DFT results

| formula | symmetry | case | functional | result |
|---|---|---|---|---|
| monoclinic CdZn2SSe2 | Cm, monoclinic | - | Stillinger-Weber (force field) | V/N 23.4 Å³/atom |
| tetragonal NaTlS | P4/nmm, tetragonal | lattice fixed to that of AgTlS | DD-RSH-CAM | calculated smallest direct gap 2.350 eV |